| crystal | case | method | remark | stable charge across the gap of amorphous InGa3Zn2O8 [e] |
|---|---|---|---|---|
| Al on Ga's site with added H near the interface of amorphous HfO2 on amorphous InGa3Zn2O8 | 3.0 Å into the amorphous InGa3Zn2O8 from interface 1 | HISS | one site in one model; shallow levels aren't counted | 1 |
| interstitial H near the a-Al2O3/a-InGa3Zn2O8 interface | 5.7 Å into the amorphous Al2O3 from interface 2, bonded to 1 O at charge +1, bonded to 2 Al at charge -1 | HISS | one site in one model; shallow levels aren't counted | 1 |